| Formula | Case | Theory | Remark | Average bond length for the stretching mode [Å] |
|---|---|---|---|---|
| α-cristobalite SiO2(101) with 4.9 single silanols per nm² | band of the O-H stretch of weakly hydrogen-bonded OH bonded to Si (one mode per cell) at the reacting site after the step O-H* + SiMe3(NC4H8) → O-SiMe2(NC4H8)* + CH4, 1.6 nm² cell | rev-vdW-DF2 | the product may have lower forms | 0.979 |